DFT results

Q: What does PBEsol give for the band of the bend of OH bonded to Si (mixed with the Si-O stretch of OH bonded to Si; 2 modes per cell) at the reacting site before the step O-H* + O-HfI3* → (O)2HfI2* + HI (earlier: HfI4 binds at O-H and loses I as HI) on amorphous SiO2 with a surface OH density of 4.1 nm⁻² (1.5 nm² cell) (remark: not checked against measurements; one small patch, and a learned potential made the glass; rough, from few k-points)?
A: The in-plane IR intensity per cell (x + y) is 500 km/mol.

Task: estimate the optB88-vdW//rev-vdW-DF2 result for the reaction MoO2(acac)2* → MoO2(CH3C(O)CHC(CH2)O)(acac)* + H* on Mo(321) (acac: acetylacetonate) (remark: this method puts whole depositions too far uphill).
Answer: ΔE of reaction with adsorbates at infinite separation -1.28 eV